DFT results

[PBEsol] (111)-oriented Mg₂RuH₆ surface (space group Fm3̄m), 7.6 Å film: calculated band-gap energy = 2.97 eV
[AM05] Ti2C (space group Fd-3m), neutral C interstitial, 24-atom cell: density of states N(E) averaged over approximately E_F ± 0.4 eV = 0.534 states/eV per atom